TlPrTe2 (R-3m) by HSE06 with spin-orbit coupling where it matters, averaged at 300 K, over all directions (remark: without spin-orbit coupling) => ⟨mh*⟩ (HSE06) 0.21 m0
Cd₃BeSe₄ (P4̄3m, No. 215) by HSE06 with spin-orbit coupling where it matters, averaged at 300 K, over all directions => ⟨mh*⟩ (HSE06) 1.18 m0
CdGaSbTe (Pmn2₁, No. 31), carriers: holes by HSE06 with spin-orbit coupling where it matters, averaged at 300 K, over all directions => ⟨mh*⟩ (HSE06) 0.28 m0
AgCu3Ga4Te8 (P1) by HSE06 with spin-orbit coupling where it matters, averaged at 300 K, over all directions => ⟨mh*⟩ (HSE06) 0.40 m0